Computed values

## low-density amorphous InGaZnO$_{4}$ (4.75 g/cm³), O atom (bonded to 2 Ga and 1 Zn; 3.29 Å from the defect) at an O vacancy holding two H (charge +2; as one H on metal and a hydroxyl; the missing O was bonded to 1 Ga and 2 Zn; nearest metals Ga at 1.8 Å, Zn at 2.5 Å, Zn at 2.8 Å, In at 3.1 Å and Ga at 3.7 Å)
HSE06 on r2SCAN geometries results
remark: such values missed their lab check; a learned potential made the glass
¹⁷O quadrupole coupling constant (C_Q): 4.22 MHz